Simulation summary

Calculations on an O atom (bonded to 3 In and 1 Ga at 1.90 to 2.37 Å) in amorphous form of InGaZnO4 (pristine, quenched model 3) with r²SCAN (remark: such values missed their lab check; a learned potential made the glass; the sign means little, as η is near 1) yield a ¹⁷O quadrupolar coupling constant C_Q of 2.66 MHz and a η (EFG) of 0.92.